Calculated properties

Janus PtSSe [P3m1], free-standing 2D crystal, 2-layer-thick film by PBE+D3(BJ) (remark: doubtful) → ionisation energy 5.70 eV
BeCd4Se2Te3 [Cm], (010) surface, 6.5 Å film by HSE06@PBE → ionisation energy 5.96 eV
CdZnTe2 [R3m], (11-20) surface, 4.4 Å film by PBE0@PBE → ionisation energy 6.23 eV
GaAlNAs [P3m1], (11-20) surface, 5.3 Å film by DFT-PBEsol → ionisation energy 5.03 eV
(11-20) InGaNAs surface [P3m1], thickness t = 7.2 Å by RPBE → ionisation energy 4.53 eV
zinc tin nitride ZnSnN2 [R3m], (11-20) face, thickness t = 5.1 Å by DFT-PBE → ionisation energy 5.25 eV
CuPt-ordered InAlP2 [R3m], (11-20) surface, 8.1 Å film by DFT-r2SCAN → ionisation energy 5.79 eV
MgZnO2 [R-3m], (10-10) surface, 5.3 Å film by DFT-PBE → ionisation energy 4.84 eV